Simulation summary

Cu2InScO4 in P-3m1, (11-20) surface, 6.5 Å film | r2SCAN meta-GGA | mean distance to the nearest neighbour: 1.875 Å | distance between the film's outermost nuclei: 5.019 Å | shortest distance between two atoms: 1.811 Å
ZnGeAs2 in R3m, (11-20) surface, 4.0 Å film | DFT (PBEsol) | mean distance to the nearest neighbour: 2.368 Å | distance between the film's outermost nuclei: 2.842 Å | shortest distance between two atoms: 2.357 Å